Relaxed structures from a DFT study of Ta on Sn's site next to Zn on Sn's site in SnO2 (P42/mnm)

They can include metastable forms and reference structures, such as a clean host or a free molecule. Learned potentials proposed many of the starting structures, and made any amorphous part.

A periodic cell (O80Sn38TaZn, charge +1, net moment 2 μB), relaxed in HSE06:
120
Lattice="9.5091 -4.7546 -6.3757 -4.7546 -9.5091 6.3757 -9.5091 4.7546 -6.3757" pbc="T T T"
O 0.964 -0.936 -11.298
O 1.452 -3.273 -9.573
O -1.515 -1.469 -9.566
Zn 0.055 -0.34 -9.571
O -3.282 1.45 -9.558
O -3.854 -5.69 -7.962
O -0.912 -3.83 -7.967
O 3.831 -3.838 -7.98
Sn -2.383 -2.394 -7.985
Sn 2.386 -2.368 -7.966
O -3.837 -0.934 -7.965
O -5.662 0.928 -7.976
O 0.973 -0.92 -7.922
O -3.311 -8.065 -6.369
O -1.446 -6.189 -6.407
O 3.294 -6.21 -6.378
Sn -4.768 -4.749 -6.38
Sn 0.025 -4.734 -6.381
Sn 4.747 -4.75 -6.379
O -3.292 -3.313 -6.373
O 1.48 -3.301 -6.359
O 6.173 -3.27 -6.381
O -6.217 -1.459 -6.378
O -1.455 -1.438 -6.393
Sn -4.757 -0.008 -6.382
O -8.015 1.433 -6.383
O -3.291 1.451 -6.394
Ta -4.763 -9.497 -6.272
Sn 0.084 -0.077 -6.34
O -5.697 -8.554 -4.964
O -0.968 -8.589 -4.761
O 3.817 -8.598 -4.792
Sn -7.146 -7.12 -4.787
Sn -2.331 -7.073 -4.832
Sn 2.376 -7.129 -4.783
Sn 7.12 -7.138 -4.768
O -3.851 -5.717 -4.77
O 0.905 -5.682 -4.778
O 5.673 -5.679 -4.796
O -5.676 -3.836 -4.781
O -0.922 -3.833 -4.783
O 3.844 -3.841 -4.769
Sn -7.136 -2.373 -4.783
Sn -2.372 -2.371 -4.788
Sn 2.41 -2.388 -4.767
O -8.58 -0.913 -4.776
O -3.824 -0.924 -4.787
O -5.655 0.91 -4.779
Sn -7.098 2.357 -4.789
O 0.954 -0.94 -4.729
O -1.452 -10.956 -3.2
Sn 0.018 -9.524 -3.192
Sn 4.735 -9.514 -3.19
O -3.373 -8.084 -3.197
O 1.444 -8.052 -3.193
O 6.189 -8.087 -3.191
O -6.193 -6.232 -3.181
O -1.474 -6.212 -3.19
O 3.294 -6.213 -3.189
Sn 4.765 -4.77 -3.185
Sn -9.539 -4.715 -3.196
Sn -4.761 -4.74 -3.189
Sn 0.011 -4.738 -3.187
O -8.062 -3.287 -3.188
O -3.292 -3.305 -3.189
O 1.464 -3.293 -3.174
O -6.195 -1.47 -3.188
O -1.449 -1.456 -3.179
O -10.972 -1.445 -3.193
Sn -9.507 0.015 -3.191
Sn -4.742 -0.012 -3.186
Sn -0.001 -0.004 -3.157
O -3.279 1.441 -3.189
Sn 2.378 -11.893 -1.589
O 0.921 -10.426 -1.598
O -5.692 -8.57 -1.574
O -0.956 -8.595 -1.615
O 3.821 -8.588 -1.597
Sn -7.214 -7.056 -1.602
Sn 2.371 -7.133 -1.597
O -3.84 -5.713 -1.614
O 0.898 -5.691 -1.598
O -8.613 -5.622 -1.601
O -10.456 -3.817 -1.585
O -5.681 -3.842 -1.591
O -0.92 -3.833 -1.589
Sn -11.898 -2.363 -1.608
Sn -7.136 -2.37 -1.595
Sn -2.373 -2.378 -1.591
Sn 2.385 -2.363 -1.588
O -8.579 -0.908 -1.601
O -3.817 -0.92 -1.585
Sn -2.32 -7.084 -1.547
O 0.912 -0.896 -1.532
O -1.429 -10.974 0.014
O 3.267 -10.928 -0.004
Sn 0.003 -9.514 -0.001
O -3.32 -8.028 -0.018
O 1.44 -8.048 -0.001
O -10.927 -6.224 -0.002
O -6.205 -6.225 -0.021
O -1.446 -6.187 0.031
Sn -4.757 -4.756 -0.002
Sn -9.526 -4.734 0.009
Sn 0.023 -4.74 0.006
O -8.074 -3.284 0.001
O -3.288 -3.306 -0.004
O -1.419 -1.433 0.005
O 0.918 -10.412 1.612
O -5.648 -8.612 1.589
O -0.945 -8.577 1.577
Sn -7.115 -7.156 1.585
Sn -2.396 -7.123 1.604
O -8.577 -5.673 1.581
O -3.851 -5.684 1.587
O -0.91 -3.817 1.586
O -1.451 -10.951 3.2
O -3.311 -8.053 3.195
O -6.207 -6.232 3.186
O -5.653 -8.603 4.847

A periodic cell (O80Sn38TaZn, net moment 1 μB), relaxed in HSE06:
120
Lattice="9.5091 -4.7546 -6.3757 -4.7546 -9.5091 6.3757 -9.5091 4.7546 -6.3757" pbc="T T T"
O 0.955 -0.955 -11.32
O 1.457 -3.301 -9.573
O -1.445 -1.437 -9.568
Zn 0.16 -0.16 -9.564
O -3.284 1.459 -9.557
O -3.846 -5.68 -7.963
O -0.916 -3.844 -7.963
O 3.828 -3.838 -7.977
Sn -2.343 -2.363 -7.997
Sn 2.369 -2.376 -7.961
O -3.82 -0.92 -7.969
O -5.663 0.924 -7.975
O 0.951 -0.951 -7.902
O -3.328 -8.08 -6.379
O -1.475 -6.221 -6.355
O 3.299 -6.21 -6.375
Sn -0.003 -4.766 -6.369
Sn -4.756 -4.731 -6.379
Sn 4.75 -4.749 -6.377
O -3.286 -3.285 -6.391
O 1.471 -3.327 -6.356
O 6.172 -3.264 -6.382
O -6.212 -1.46 -6.379
O -1.458 -1.426 -6.382
Sn -4.753 -0.008 -6.383
O -8.026 1.41 -6.381
O -3.287 1.454 -6.393
Ta -4.76 -9.501 -6.272
Sn 0.084 -0.083 -6.332
O -5.709 -8.553 -4.978
O -0.938 -8.594 -4.776
O 3.827 -8.591 -4.788
Sn -7.142 -7.114 -4.79
Sn -2.41 -7.145 -4.753
Sn 2.375 -7.132 -4.781
Sn 7.156 -7.108 -4.756
O -3.847 -5.67 -4.793
O 0.918 -5.681 -4.776
O 5.687 -5.665 -4.791
O -5.674 -3.822 -4.775
O -0.916 -3.82 -4.783
O 3.844 -3.844 -4.767
Sn -7.135 -2.377 -4.782
Sn -2.375 -2.373 -4.787
Sn 2.396 -2.403 -4.767
O -8.596 -0.933 -4.781
O -3.826 -0.921 -4.784
O -5.655 0.91 -4.783
Sn -7.111 2.349 -4.79
O 0.949 -0.948 -4.719
O -1.459 -10.976 -3.198
Sn -0.003 -9.522 -3.191
Sn 4.754 -9.503 -3.189
O -3.332 -8.052 -3.191
O 1.452 -8.06 -3.192
O 6.208 -8.062 -3.19
O -6.209 -6.215 -3.182
O -1.459 -6.197 -3.188
O 3.302 -6.215 -3.188
Sn -4.749 -4.754 -3.188
Sn -0.005 -4.755 -3.186
Sn 4.769 -4.766 -3.184
Sn -9.547 -4.72 -3.195
O -8.066 -3.291 -3.187
O -3.295 -3.296 -3.189
O 1.459 -3.309 -3.173
O -6.209 -1.455 -3.188
O -1.454 -1.451 -3.179
O -10.973 -1.45 -3.192
Sn -9.509 0.005 -3.19
Sn -4.745 -0.005 -3.185
O -3.275 1.442 -3.189
Sn 2.385 -11.886 -1.59
O 0.924 -10.435 -1.604
O -5.697 -8.565 -1.56
O -0.923 -8.602 -1.594
O 3.83 -8.581 -1.601
Sn -2.397 -7.162 -1.622
Sn 2.369 -7.135 -1.597
Sn -7.206 -7.05 -1.6
O -3.835 -5.668 -1.592
O 0.912 -5.688 -1.597
O -8.616 -5.626 -1.599
O -10.456 -3.821 -1.584
O -5.68 -3.829 -1.596
O -0.913 -3.821 -1.588
Sn -11.893 -2.359 -1.589
Sn -7.136 -2.373 -1.594
Sn -2.375 -2.38 -1.59
Sn 2.371 -2.377 -1.585
O -8.596 -0.929 -1.594
O -3.82 -0.918 -1.587
O 0.906 -0.905 -1.537
O -1.434 -10.987 0.02
O 3.269 -10.917 -0.006
Sn 0.002 -9.519 -0.004
O 1.453 -8.058 0.001
O -3.337 -8.043 -0.008
O -10.93 -6.237 -0.005
O -6.205 -6.211 -0.017
O -1.473 -6.221 -0.018
Sn -0.006 -4.771 -0.003
Sn -9.526 -4.738 0.014
Sn -4.744 -4.739 -0.003
O -8.061 -3.294 0.001
O -3.284 -3.28 0.014
O -1.422 -1.429 -0.006
O 0.913 -10.414 1.612
O -5.651 -8.611 1.594
O -0.946 -8.582 1.578
Sn -7.109 -7.147 1.588
Sn -2.391 -7.121 1.586
O -8.576 -5.683 1.588
O -3.842 -5.674 1.589
O -0.916 -3.832 1.584
O -1.457 -10.963 3.202
Sn -4.754 -9.506 3.221
O -3.304 -8.048 3.196
O -6.193 -6.226 3.186
O -5.658 -8.602 4.841

A periodic cell (O80Sn38TaZn, charge -1), relaxed in HSE06:
120
Lattice="9.5091 -4.7546 -6.3757 -4.7546 -9.5091 6.3757 -9.5091 4.7546 -6.3757" pbc="T T T"
Ta -0.001 0.001 -12.642
O 0.95 -0.953 -11.338
O 1.455 -3.305 -9.578
O -1.455 -1.455 -9.589
O -3.3 1.466 -9.578
Zn 0 0 -9.474
O -3.838 -5.691 -7.965
O -0.922 -3.844 -7.966
O 3.811 -3.826 -7.978
Sn -2.339 -2.338 -7.996
Sn 2.342 -2.348 -7.967
O -3.836 -0.913 -7.97
O -5.681 0.92 -7.979
O 0.937 -0.942 -7.913
O -3.324 -8.082 -6.385
O -1.466 -6.226 -6.365
O 3.292 -6.205 -6.377
Sn -0.004 -4.761 -6.374
Sn -4.748 -4.737 -6.381
Sn 4.732 -4.731 -6.378
O -3.295 -3.287 -6.398
O 1.468 -3.33 -6.362
O 6.173 -3.265 -6.385
O -6.211 -1.455 -6.378
O -1.463 -1.459 -6.362
Sn -4.754 0.005 -6.38
Sn 0 0 -6.407
O -8.033 1.413 -6.383
O -3.323 1.475 -6.361
O -5.706 -8.555 -4.963
O -0.915 -8.599 -4.8
O 3.837 -8.58 -4.78
Sn -2.389 -7.151 -4.76
Sn -7.141 -7.116 -4.789
Sn 2.377 -7.131 -4.781
Sn 7.143 -7.112 -4.76
O -3.832 -5.669 -4.796
O 0.917 -5.682 -4.78
O 5.669 -5.664 -4.8
O -5.669 -3.82 -4.781
O -0.927 -3.835 -4.783
O 3.82 -3.83 -4.771
Sn -7.132 -2.377 -4.783
Sn -2.383 -2.378 -4.79
Sn 2.364 -2.371 -4.781
O -8.596 -0.934 -4.781
O -3.839 -0.922 -4.777
O 0.916 -0.919 -4.768
O -5.677 0.91 -4.78
Sn -7.124 2.362 -4.789
O -1.456 -10.974 -3.203
Sn -0.011 -9.514 -3.192
Sn 4.763 -9.507 -3.187
O -3.301 -8.054 -3.213
O 1.452 -8.054 -3.191
O 6.203 -8.061 -3.183
O -6.211 -6.204 -3.202
O -1.45 -6.202 -3.183
O 3.301 -6.209 -3.191
Sn -9.508 -4.76 -3.183
Sn -4.753 -4.763 -3.191
Sn -0.009 -4.756 -3.187
Sn 4.764 -4.749 -3.192
O -8.052 -3.301 -3.187
O -3.3 -3.299 -3.189
O 1.441 -3.292 -3.182
O -10.965 -1.455 -3.189
O -6.213 -1.452 -3.187
O -1.461 -1.453 -3.18
Sn -9.511 0.009 -3.192
Sn -4.757 0.007 -3.183
Sn -0.001 0 -3.177
O -3.289 1.451 -3.18
Sn 2.388 -11.886 -1.59
O 0.926 -10.428 -1.603
O -0.92 -8.595 -1.595
O 3.83 -8.584 -1.6
Sn -7.097 -7.161 -1.591
Sn -2.417 -7.171 -1.62
Sn 2.377 -7.131 -1.598
O -8.566 -5.683 -1.602
O -3.834 -5.664 -1.59
O 0.923 -5.678 -1.6
O -10.43 -3.841 -1.586
O -5.667 -3.821 -1.597
O -0.918 -3.818 -1.589
Sn -11.881 -2.379 -1.592
Sn -7.132 -2.377 -1.595
Sn -2.384 -2.375 -1.592
Sn 2.366 -2.376 -1.59
O -8.598 -0.933 -1.597
O -3.835 -0.913 -1.585
O -5.693 -8.567 -1.537
O 0.902 -0.905 -1.545
O -1.432 -10.984 0.014
O 3.277 -10.922 -0.008
Sn -0.002 -9.513 -0.004
O 1.455 -8.053 -0.002
O -3.293 -8.049 0.014
O -10.928 -6.243 -0.01
O -6.223 -6.179 0.013
O -1.461 -6.221 -0.022
Sn -9.488 -4.777 -0.003
Sn -0.008 -4.771 -0.006
Sn -4.751 -4.747 0.002
O -8.048 -3.304 -0.001
O -3.289 -3.282 0.011
O -1.432 -1.426 -0.009
O 0.921 -10.418 1.596
O -5.671 -8.589 1.607
O -0.916 -8.586 1.598
Sn -7.119 -7.138 1.595
Sn -2.372 -7.131 1.586
O -8.575 -5.678 1.605
O -3.828 -5.673 1.593
O -0.923 -3.84 1.579
O -1.467 -10.959 3.196
O -3.294 -8.055 3.196
O -6.196 -6.216 3.193
O -5.657 -8.604 4.831

A periodic cell (O80Sn38TaZn, charge +1, net moment 2 μB), relaxed in DD-r2SCAN (24.3% exact exchange):
120
Lattice="9.4416 -4.7208 -6.343 -4.7208 -9.4416 6.343 -9.4416 4.7208 -6.343" pbc="T T T"
O 0.961 -0.933 -11.237
O 1.442 -3.255 -9.524
O -1.502 -1.457 -9.516
Zn 0.047 -0.321 -9.525
O -3.261 1.437 -9.507
O -3.825 -5.651 -7.921
O -0.907 -3.802 -7.926
O 3.802 -3.808 -7.939
Sn -2.364 -2.376 -7.944
Sn 2.368 -2.35 -7.926
O -3.807 -0.93 -7.923
O 0.965 -0.915 -7.885
O -5.623 0.922 -7.935
O -1.433 -6.142 -6.375
O -1.443 -1.425 -6.36
O -7.96 1.42 -6.35
O -3.268 1.438 -6.362
O -3.287 -8.006 -6.337
O 3.272 -6.164 -6.345
Sn -4.733 -4.716 -6.346
Sn 0.026 -4.701 -6.348
Sn 4.713 -4.717 -6.346
O -3.27 -3.292 -6.34
O 1.467 -3.279 -6.326
O 6.132 -3.253 -6.346
O -6.171 -1.447 -6.345
Sn 0.085 -0.079 -6.308
Sn -4.723 -0.009 -6.349
Ta -4.728 -9.43 -6.239
O -5.651 -8.497 -4.915
O 3.788 -8.536 -4.767
Sn -7.093 -7.073 -4.76
Sn 2.36 -7.079 -4.758
Sn -2.313 -7.021 -4.808
O 0.9 -5.645 -4.753
O 5.633 -5.642 -4.771
O -5.639 -3.808 -4.757
O -0.918 -3.805 -4.758
Sn -7.085 -2.357 -4.758
Sn -2.355 -2.354 -4.764
O -8.517 -0.909 -4.751
O -3.795 -0.92 -4.762
O -5.616 0.905 -4.755
Sn -7.047 2.339 -4.764
O -0.964 -8.527 -4.735
Sn 7.07 -7.088 -4.742
O -3.822 -5.678 -4.744
O 3.816 -3.813 -4.744
Sn 2.393 -2.373 -4.742
O 0.95 -0.936 -4.704
O -1.439 -10.878 -3.184
Sn 0.019 -9.458 -3.176
Sn 4.7 -9.447 -3.173
O -3.35 -8.034 -3.18
O 1.432 -7.997 -3.176
O 6.143 -8.032 -3.173
O -6.148 -6.185 -3.162
O -1.462 -6.167 -3.173
O 3.272 -6.168 -3.172
Sn -9.471 -4.682 -3.18
Sn -4.728 -4.706 -3.172
Sn 0.01 -4.706 -3.17
Sn 4.732 -4.738 -3.169
O -8.007 -3.266 -3.172
O -3.27 -3.284 -3.173
O 1.452 -3.273 -3.158
O -6.149 -1.458 -3.171
O -10.892 -1.433 -3.178
O -1.438 -1.445 -3.162
Sn -9.439 0.014 -3.175
Sn -4.709 -0.012 -3.169
O -3.257 1.428 -3.172
Sn -0.001 -0.004 -3.142
Sn 2.361 -11.808 -1.58
O 0.917 -10.355 -1.588
O -5.652 -8.508 -1.569
O -0.951 -8.533 -1.607
O 3.791 -8.527 -1.588
Sn 2.354 -7.082 -1.588
Sn -7.164 -7.006 -1.593
O -3.812 -5.676 -1.607
O 0.893 -5.654 -1.589
O -8.551 -5.583 -1.592
O -10.384 -3.788 -1.577
O -5.643 -3.813 -1.582
O -0.916 -3.805 -1.581
Sn -7.086 -2.354 -1.586
Sn -2.358 -2.364 -1.583
Sn -11.812 -2.345 -1.601
Sn 2.369 -2.349 -1.58
O -8.517 -0.905 -1.593
O -3.79 -0.917 -1.577
Sn -2.303 -7.033 -1.537
O 0.909 -0.894 -1.526
O -1.419 -10.895 0.014
O 3.249 -10.854 -0.002
Sn 0.003 -9.447 0
O -3.299 -7.973 -0.019
O 1.428 -7.993 -0.001
O -10.848 -6.179 -0.002
O -6.159 -6.18 -0.021
O -1.434 -6.142 0.033
Sn -9.459 -4.7 0.009
Sn -4.723 -4.724 -0.002
Sn 0.023 -4.707 0.006
O -8.019 -3.263 0.002
O -3.267 -3.286 -0.003
O -1.411 -1.423 0.004
O 0.914 -10.342 1.604
O -5.61 -8.55 1.579
O -0.941 -8.516 1.569
Sn -7.064 -7.106 1.577
Sn -2.38 -7.074 1.596
O -8.513 -5.636 1.572
O -3.823 -5.647 1.58
O -0.906 -3.789 1.578
O -1.438 -10.873 3.184
O -3.289 -7.999 3.178
O -6.161 -6.187 3.17
O -5.616 -8.539 4.821

A periodic cell (O80Sn38TaZn, net moment 1 μB), relaxed in DD-r2SCAN (24.3% exact exchange):
120
Lattice="9.4416 -4.7208 -6.343 -4.7208 -9.4416 6.343 -9.4416 4.7208 -6.343" pbc="T T T"
O 0.951 -0.95 -11.257
O 1.446 -3.28 -9.523
O -1.433 -1.422 -9.517
Zn 0.151 -0.151 -9.517
O -3.264 1.449 -9.506
Sn -2.326 -2.344 -7.955
O -3.817 -5.639 -7.922
O -0.912 -3.814 -7.921
O 3.799 -3.807 -7.935
Sn 2.351 -2.357 -7.92
O -3.791 -0.913 -7.927
O 0.945 -0.943 -7.862
O -5.625 0.92 -7.933
O -3.265 -3.263 -6.358
O -3.266 1.443 -6.36
O -3.305 -8.02 -6.348
O -1.462 -6.173 -6.321
O 3.276 -6.163 -6.342
Sn -4.723 -4.696 -6.345
Sn -0.004 -4.732 -6.336
Sn 4.716 -4.714 -6.344
O 1.458 -3.304 -6.323
O 6.129 -3.244 -6.348
O -6.166 -1.446 -6.345
O -1.448 -1.412 -6.348
Sn 0.083 -0.083 -6.299
Sn -4.719 -0.007 -6.349
O -7.971 1.399 -6.347
Ta -4.727 -9.433 -6.238
O -5.667 -8.494 -4.934
O -0.934 -8.53 -4.751
O 3.796 -8.528 -4.762
Sn -7.091 -7.064 -4.762
Sn 2.358 -7.08 -4.755
O -3.818 -5.63 -4.768
O 0.913 -5.641 -4.75
O 5.648 -5.626 -4.766
O -0.912 -3.79 -4.757
Sn -7.085 -2.358 -4.756
Sn -2.359 -2.355 -4.762
O -8.534 -0.927 -4.756
O -3.798 -0.916 -4.759
O -5.617 0.907 -4.758
Sn -7.061 2.333 -4.764
Sn -2.394 -7.094 -4.727
Sn 7.105 -7.056 -4.731
O -5.636 -3.792 -4.75
O 3.815 -3.814 -4.742
Sn 2.379 -2.386 -4.742
O 0.944 -0.943 -4.694
O -1.446 -10.896 -3.181
Sn -0.005 -9.453 -3.174
Sn 4.719 -9.434 -3.172
O -3.313 -7.996 -3.173
O 1.438 -8.003 -3.175
O 6.161 -8.005 -3.172
O -6.164 -6.167 -3.164
O -1.448 -6.151 -3.171
O 3.281 -6.169 -3.17
Sn -9.48 -4.686 -3.178
Sn -4.717 -4.72 -3.171
Sn -0.006 -4.721 -3.169
Sn 4.735 -4.732 -3.167
O -8.012 -3.269 -3.171
O -3.275 -3.274 -3.172
O 1.447 -3.287 -3.156
O -10.893 -1.436 -3.176
O -6.163 -1.442 -3.17
O -1.443 -1.437 -3.162
Sn -9.442 0.006 -3.173
Sn -4.712 -0.003 -3.167
O -3.255 1.431 -3.172
Sn 2.366 -11.799 -1.581
O 0.918 -10.362 -1.594
O -5.66 -8.502 -1.552
O -0.919 -8.538 -1.584
O 3.799 -8.518 -1.591
Sn -2.382 -7.111 -1.613
Sn 2.352 -7.084 -1.588
Sn -7.158 -6.998 -1.591
O -8.556 -5.585 -1.59
O -3.807 -5.63 -1.583
O 0.907 -5.649 -1.588
O -10.385 -3.79 -1.575
O -5.642 -3.799 -1.587
O -0.91 -3.791 -1.579
Sn -7.086 -2.356 -1.585
Sn -2.361 -2.364 -1.582
Sn 2.355 -2.361 -1.576
Sn -11.808 -2.339 -1.581
O -8.534 -0.923 -1.585
O -3.793 -0.912 -1.578
O 0.902 -0.901 -1.531
O -1.423 -10.906 0.021
O 3.25 -10.839 -0.004
Sn 0.002 -9.451 -0.003
O -3.318 -7.986 -0.007
O 1.441 -8.002 0.002
O -10.852 -6.189 -0.004
O -6.16 -6.164 -0.017
O -1.462 -6.174 -0.017
Sn -9.46 -4.703 0.014
Sn -4.712 -4.704 -0.002
Sn -0.007 -4.737 -0.002
O -8.007 -3.271 0.001
O -3.264 -3.258 0.015
O -1.414 -1.418 -0.007
O 0.908 -10.342 1.605
O -5.614 -8.546 1.585
O -0.942 -8.519 1.571
Sn -7.06 -7.095 1.58
Sn -2.375 -7.069 1.578
O -8.514 -5.643 1.58
O -3.814 -5.635 1.583
O -0.912 -3.802 1.576
O -1.445 -10.883 3.187
Sn -4.722 -9.437 3.204
O -3.283 -7.991 3.18
O -6.149 -6.178 3.17
O -5.622 -8.536 4.815

A periodic cell (O80Sn38TaZn, charge -1), relaxed in DD-r2SCAN (24.3% exact exchange):
120
Lattice="9.4416 -4.7208 -6.343 -4.7208 -9.4416 6.343 -9.4416 4.7208 -6.343" pbc="T T T"
Ta -0.001 0 -12.576
O 0.943 -0.947 -11.269
O 1.445 -3.285 -9.528
O -1.441 -1.441 -9.54
O -3.281 1.455 -9.529
Zn 0 0 -9.429
Sn -2.319 -2.319 -7.955
O -3.808 -5.652 -7.924
O -0.917 -3.815 -7.925
O 3.782 -3.797 -7.937
Sn 2.327 -2.333 -7.927
O -3.806 -0.909 -7.929
O 0.933 -0.937 -7.872
O -5.643 0.914 -7.938
O -3.299 -8.024 -6.354
O -3.272 -3.265 -6.366
O 6.129 -3.245 -6.352
Sn -0.001 0 -6.376
O -7.979 1.403 -6.35
O -1.454 -6.179 -6.332
O 3.27 -6.159 -6.345
Sn -4.714 -4.703 -6.349
Sn -0.005 -4.728 -6.341
Sn 4.699 -4.698 -6.346
O 1.456 -3.309 -6.33
O -6.165 -1.443 -6.345
O -1.45 -1.447 -6.328
Sn -4.72 0.004 -6.347
O -3.302 1.463 -6.329
O -5.666 -8.494 -4.927
O -0.911 -8.536 -4.776
O 3.808 -8.518 -4.755
Sn -7.09 -7.065 -4.764
Sn 2.36 -7.081 -4.757
O -3.803 -5.63 -4.772
O 0.912 -5.644 -4.755
O 5.631 -5.627 -4.776
O -5.63 -3.791 -4.757
O -0.923 -3.807 -4.758
Sn -7.082 -2.36 -4.758
Sn -2.366 -2.361 -4.765
Sn 2.347 -2.355 -4.757
O -8.533 -0.93 -4.757
O -3.81 -0.918 -4.753
O -5.638 0.905 -4.756
Sn -7.074 2.345 -4.764
Sn -2.373 -7.1 -4.735
Sn 7.093 -7.062 -4.735
O 3.791 -3.802 -4.747
O 0.911 -0.915 -4.745
O -1.441 -10.896 -3.187
Sn -0.011 -9.445 -3.175
Sn 4.729 -9.439 -3.171
O -3.281 -8 -3.197
O 1.44 -7.999 -3.174
O 6.158 -8.005 -3.166
O -6.167 -6.156 -3.186
O -1.439 -6.158 -3.166
O 3.28 -6.164 -3.174
Sn -9.44 -4.727 -3.167
Sn -4.719 -4.73 -3.175
Sn -0.009 -4.723 -3.171
Sn 4.731 -4.717 -3.175
O -7.996 -3.28 -3.171
O -3.279 -3.278 -3.173
O 1.429 -3.272 -3.166
O -10.885 -1.443 -3.173
O -6.167 -1.44 -3.171
O -1.449 -1.442 -3.164
Sn -9.444 0.009 -3.175
Sn -4.723 0.006 -3.167
Sn -0.001 0 -3.162
O -3.268 1.439 -3.164
Sn 2.37 -11.801 -1.582
O 0.921 -10.355 -1.595
O -0.916 -8.532 -1.586
O 3.801 -8.522 -1.592
Sn -7.049 -7.109 -1.584
Sn -2.403 -7.122 -1.612
Sn 2.36 -7.081 -1.59
O -8.504 -5.645 -1.594
O -3.805 -5.626 -1.582
O 0.919 -5.64 -1.592
O -10.357 -3.812 -1.578
O -5.628 -3.792 -1.589
O -0.914 -3.79 -1.581
Sn -11.795 -2.36 -1.585
Sn -7.082 -2.36 -1.587
Sn -2.369 -2.36 -1.585
Sn 2.35 -2.361 -1.582
O -8.535 -0.929 -1.589
O -3.806 -0.909 -1.578
O -5.655 -8.504 -1.53
O 0.899 -0.902 -1.54
O -1.42 -10.905 0.014
O 3.257 -10.844 -0.007
Sn -0.002 -9.445 -0.004
O -3.272 -7.994 0.015
O 1.443 -7.998 -0.002
O -10.851 -6.196 -0.009
O -1.45 -6.176 -0.023
O -6.178 -6.132 0.013
Sn -9.421 -4.743 -0.003
Sn -4.717 -4.713 0.002
Sn -0.008 -4.738 -0.006
O -7.992 -3.282 -0.002
O -3.268 -3.262 0.011
O -1.423 -1.417 -0.011
O 0.916 -10.346 1.587
O -5.633 -8.526 1.598
O -0.912 -8.523 1.59
Sn -7.069 -7.086 1.586
Sn -2.356 -7.08 1.578
O -8.513 -5.639 1.596
O -3.799 -5.635 1.586
O -0.919 -3.811 1.571
O -1.454 -10.88 3.179
O -3.272 -8 3.18
O -6.151 -6.17 3.177
O -5.621 -8.539 4.803

A periodic cell (O80Sn38TaZn, charge +1, net moment 2 μB), relaxed in HSEsol:
120
Lattice="9.4363 -4.7181 -6.3447 -4.7181 -9.4363 6.3447 -9.4363 4.7181 -6.3447" pbc="T T T"
O 0.96 -0.928 -11.236
O 1.441 -3.252 -9.526
O -1.497 -1.448 -9.519
Zn 0.051 -0.308 -9.528
O -3.258 1.436 -9.511
O -3.823 -5.647 -7.923
O -0.907 -3.801 -7.929
O 3.799 -3.808 -7.941
Sn -2.361 -2.372 -7.947
Sn 2.366 -2.348 -7.929
O -3.807 -0.929 -7.925
O 0.967 -0.905 -7.894
O -5.62 0.921 -7.937
O -1.434 -6.142 -6.374
O -1.443 -1.425 -6.362
Sn -4.721 -0.009 -6.351
O -7.956 1.42 -6.351
O -3.265 1.437 -6.362
O -3.286 -8.004 -6.339
O 3.27 -6.162 -6.346
Sn -4.73 -4.713 -6.348
Sn 0.024 -4.7 -6.35
Sn 4.71 -4.713 -6.347
O -3.265 -3.288 -6.343
O 1.464 -3.273 -6.329
O 6.126 -3.247 -6.348
O -6.169 -1.448 -6.347
Sn 0.082 -0.075 -6.313
Ta -4.724 -9.426 -6.241
O -5.651 -8.49 -4.926
O 3.787 -8.533 -4.768
Sn -7.09 -7.067 -4.762
Sn 2.358 -7.075 -4.759
Sn -2.315 -7.024 -4.806
O 0.899 -5.64 -4.755
O 5.63 -5.636 -4.772
O -5.634 -3.806 -4.758
O -0.917 -3.803 -4.759
Sn -7.081 -2.356 -4.759
Sn -2.354 -2.353 -4.764
O -8.514 -0.908 -4.752
O -3.793 -0.918 -4.763
O -5.613 0.903 -4.756
Sn -7.044 2.338 -4.764
O -0.962 -8.528 -4.736
Sn 7.069 -7.081 -4.744
O -3.822 -5.676 -4.745
O 3.813 -3.812 -4.745
Sn 2.389 -2.37 -4.744
O 0.947 -0.932 -4.708
O -1.436 -10.876 -3.184
Sn 0.02 -9.455 -3.177
Sn 4.699 -9.441 -3.174
O -3.358 -8.022 -3.182
O 1.432 -7.992 -3.177
O 6.143 -8.024 -3.175
O -6.145 -6.183 -3.164
O -1.462 -6.166 -3.175
O 3.269 -6.165 -3.173
Sn -9.466 -4.68 -3.18
Sn -4.725 -4.703 -3.173
Sn 0.009 -4.704 -3.171
Sn 4.729 -4.735 -3.169
O -8.001 -3.264 -3.172
O -3.267 -3.281 -3.174
O 1.45 -3.269 -3.159
O -6.147 -1.459 -3.172
O -10.886 -1.434 -3.178
O -1.437 -1.445 -3.163
Sn -9.434 0.014 -3.175
Sn -4.706 -0.012 -3.169
O -3.254 1.428 -3.172
Sn -0.001 -0.004 -3.142
Sn 2.362 -11.803 -1.579
O 0.917 -10.348 -1.589
O -5.646 -8.505 -1.572
O -0.95 -8.533 -1.607
O 3.792 -8.522 -1.589
Sn 2.352 -7.079 -1.588
Sn -7.156 -7.007 -1.593
O -3.81 -5.671 -1.607
O 0.891 -5.65 -1.59
O -8.545 -5.582 -1.593
O -10.377 -3.788 -1.577
O -5.639 -3.812 -1.582
O -0.915 -3.804 -1.581
Sn -7.082 -2.353 -1.586
Sn -2.356 -2.362 -1.583
Sn -11.805 -2.345 -1.6
Sn 2.366 -2.347 -1.58
O -8.514 -0.904 -1.593
O -3.787 -0.914 -1.576
Sn -2.305 -7.035 -1.542
O 0.906 -0.891 -1.523
O -1.419 -10.89 0.014
O 3.245 -10.846 -0.002
Sn 0.003 -9.443 -0.001
O -3.298 -7.966 -0.018
O 1.428 -7.988 -0.001
O -10.842 -6.178 -0.002
O -6.153 -6.181 -0.021
O -1.436 -6.142 0.03
Sn -9.452 -4.7 0.009
Sn -4.719 -4.721 -0.002
Sn 0.021 -4.706 0.006
O -8.013 -3.261 0.002
O -3.264 -3.282 -0.002
O -1.407 -1.423 0.004
O 0.912 -10.334 1.605
O -5.606 -8.546 1.58
O -0.94 -8.513 1.569
Sn -7.059 -7.102 1.579
Sn -2.378 -7.07 1.596
O -8.507 -5.632 1.573
O -3.82 -5.642 1.581
O -0.904 -3.787 1.578
O -1.44 -10.867 3.185
O -3.286 -7.994 3.18
O -6.157 -6.185 3.171
O -5.61 -8.537 4.825
